{"compound": "intragranular diffusion of Si in bulk Ir", "method": "RPBE", "remark": "the same calculation in r2SCAN missed its lab check", "migration barrier of the pair of substitutional Si and a vacancy on Ir sites [eV]": 1.57}